Calculated properties

[rev-vdW-DF2] CH3CH(CH2)CH3 adsorbed on Al-terminated NiAl(100): d_min(C–Al), adsorbate C to surface Al = 2.02 Å, d(C–C) in the adsorbate = 1.53 Å, r(C–H) within the adsorbate = 1.15 Å